First-principles data

Crystal & Symmetry & Case & Theory & Adsorption energy of intact H2O (r²SCAN) [eV] \\
\hline
rhombohedral Au7Ta6C4 & R-3m & (0001)-oriented surface & DFT (r2SCAN) & -0.35 \\
tetragonal AlCsSi & P4/nmm & (001)-oriented surface & DFT (r2SCAN) & -0.59 \\
CoRu3 & P63/mmc & (0001) surface & DFT (r2SCAN) & -0.48 \\
monoclinic Bi10YPbOSe8 & Cm & (001)-oriented surface & DFT (r2SCAN) & -0.99 \\
Ta4MoC5 & I4/m & (310) surface & DFT (r2SCAN) & -0.65 \\
rhombohedral Pt3Na2P & R-3m & (0001)-oriented surface & DFT (r2SCAN) & -0.70 \\
Hf3Si2N6 & R-3m & (0001) surface & DFT (r2SCAN) & -0.85 \\
triclinic Ga4Cu3Se8 & P1 & (110)-oriented surface & DFT (r2SCAN) & -0.94 \\